Computed values

## the gas-phase ion-pair formation e⁻ + WCl5(NMe3) → WCl4(NMe3)⁺ + Cl⁻ + e⁻
r2SCAN-D4//ωB97X-D3(BJ) results
remark: not checked against measurements
thermodynamic threshold energy at 0 K: 6.36 eV

## hydroxylated hexagonal La2O3(0001) at a coverage of 10.0 OH per nm², reaction OH* + tBuOH → OtBu* + H2O (surface group's replacement), in-plane supercell area 1.20 nm²
RPBE//r2SCAN+rVV10 results
remark: not checked against measurements; no saddle was found; the barrier may be largely the molecule's release from another site; the product isn't quite the equation's
activation energy from the adsorbed state: 0.89 eV

## HfZrO4 (Pc), Sc on Hf's site next to Ti on Hf's site, polar orthorhombic phase, Hf and Zr in alternate (001) planes, charge 0, spin 1/2, about C1 symmetry, nucleus: Ti with 7 O at 1.86 to 2.34 Å, part of the defect, 2.16 Å from the atom with the most spin
DD-PBE0 on HSE06 geometries results
remark: transition-metal guests' couplings missed their lab check; a lower, rearranged state exists; the orbital term is left out, and may be large
dipolar hyperfine constant T for ⁴⁷Ti (A∥ = a_iso + 2T): -0.23 MHz

## amorphous In-Ga oxide (In:Ga = 1:2), Ga atom (bonded to 5 O at 1.87 to 2.13 Å), defect-free, quenched sample 3
HSE06 on r2SCAN geometries results
remark: such values missed their lab check; a learned potential made the glass
quadrupole interaction constant C_Q of the ⁷¹Ga nucleus: -18.0 MHz

## OsSi (Pm-3m), free-standing 2.29 nm thick (110) film, 11 atomic layers, 300 K, current along [1-10]
PBEsol on rescaled r2SCAN geometries results
remark: not checked against measurements
ballistic conductance per unit width at E − EF = -0.2 eV: 16.6 G₀/nm
ballistic conductance per unit width at E − EF = -0.1 eV: 15.0 G₀/nm
ballistic conductance per unit width at E − EF = +0.1 eV: 11.1 G₀/nm
ballistic conductance per unit width at E − EF = +0.2 eV: 11.5 G₀/nm

## hydrogen-passivated (2×1) reconstruction of the germanium (001) surface, outside the reaction site, reaction SiHCl3(g) → SiHCl2* + Cl* (dissociative adsorption; SiHCl2 goes to the Ge atom and Cl to the Sn atom) at neighbouring atoms of two dimers in one row (bare Ge and bare Sn), in-plane supercell area 2.56 nm²
RPBE//r2SCAN+rVV10 results
remark: r2SCAN+rVV10 missed its lab check on barriers
activation energy from the adsorbed state: 0.42 eV
ΔETS with reactants at infinite separation as reference: 0.80 eV
Ea,rev: 1.40 eV
overall reaction barrier, maximum energy rise from any state to a subsequent state: 0.80 eV

## monoclinic Ga2O3, complex of a sulfur atom occupying an oxygen lattice site and a nitrogen atom occupying an oxygen lattice site (S_O–N_O), charge 0, spin 1/2, on the O site with 3 Ga at a mean 1.91 Å and the O site with 3 Ga at a mean 1.87 Å, about C1 symmetry, nucleus: O with 3 Ga at 1.84 to 1.94 Å, 3.03 Å from the atom with the most spin
r2SCAN on HSE06 geometries results
remark: this charge is never the stable one; in a test radical the isotropic part was over 25% off the all-electron value
¹⁷O isotropic hyperfine coupling constant: -2.72 MHz
A_dip(¹⁷O) (A∥ = A_iso + 2A_dip): -3.61 MHz

## initial complex formed between Nb(CH3O)2Cl3 and CH3OH in the gas phase before protolytic cleavage to Nb(CH3O)3Cl2 and HCl, spin-zero state
ωB97M-V//ωB97X-D3(BJ) results
remark: not checked against measurements
relative enthalpy ΔH at 298 K (isolated reactants taken as zero): -83.0 kJ mol⁻¹

## a-InGaZnO4 functionalized with OH at 6.9 groups/nm², O atom (in C2H7O3Sn; bonded to H and Sn) of the adsorbed product of the step O-Sn(OMe)3* + H2O → O-Sn(OH)(OMe)2* + MeOH (earlier: Sn(OMe)4 monomer binds at O-H and loses OMe as MeOH), at a coverage of 0.86/nm²
r2SCAN on r2SCAN+rVV10 geometries results
remark: one small patch, and a learned potential made the glass; the surface is metastable, as it has a lower form; the product may have lower forms
net Bader charge of the oxygen atom in the ground state: -1.25 e
final-state partial charge on O from Bader analysis, including the charge of the core hole: -0.91 e
Bader electrons gained by the adsorbate upon core-hole creation (overestimates the charge transfer): 0.26

## reaction Ir(EtCp)(chd)* → Ir(EtCp)* + chd* on Ir(100), chd: 1,3-cyclohexadiene
r2SCAN+rVV10//rev-vdW-DF2 results
remark: the same calculation in rev-vdW-DF2 missed its lab check; a much lower path may exist; DFT didn't follow the whole path
TS energy vs. gas-phase reactant: 0.71 eV

## low-cristobalite SiO2(101) (NH2 coverage: 4.9 nm⁻²), band of the rock of NH2 bonded to Si (mixed with the motion of the slab's own bonds; 7 modes per cell) at the reacting site before the step N-H* + HfCl4 → N-HfCl3* + HCl, 1.6 nm² per periodic cell
GGA-PBEsol results
remark: such values missed their lab check in r2SCAN+rVV10; one of several forms of this termination
intensity-weighted mean harmonic frequency: 915 cm^-1

## amorphous In2O3 (a-In2O3), O atom (of a hydroxyl; neighbours In at 2.14 Å (which has 5 O), In at 2.28 Å (5 O), In at 2.34 Å (6 O); H at 1.027 Å; 1.03 Å from the defect) at interstitial H (charge +1; as a hydroxyl; nearest metals In at 2.6 Å, In at 2.7 Å, In at 2.7 Å, In at 2.9 Å and In at 2.9 Å)
HSE06 on r2SCAN geometries results
remark: such values missed their lab check; a learned potential made the glass
electric quadrupole coupling constant C_Q of the O-17 nucleus: -3.29 MHz
asymmetry parameter η of the electric field gradient tensor: 0.60